First-principles data

When thermal ALD of NbSi2 on Si-terminated NbSi2(10-12) from NbCp(CO)4, then Si2Cl6, then H2 (doses: 10 Pa for 2 s then 100 Pa for 10 s then 100 Pa for 10 s, with 5 s purges) is calculated with a mean-field microkinetic model on optB88-vdW//rev-vdW-DF2 (worse than guessing on published processes) (remark: this model missed its lab check; the model has no sink for the precursor's carbon, so any that stays limits growth; saturation is unsure, as dense layers rebuild the surface; no growth of NbSi2, with solid SiC favoured; that may be false, as this functional puts deposition too far uphill), the net Nb growth per cycle (100 °C) is 0.00 atoms/nm², the net Si growth per cycle (100 °C) is 0.00 atoms/nm², the net Nb growth per cycle (200 °C) is 0.00 atoms/nm², the net Si growth per cycle (200 °C) is 0.00 atoms/nm², the net Nb growth per cycle (300 °C) is 0.00 atoms/nm² and the net Si growth per cycle (300 °C) is 0.00 atoms/nm².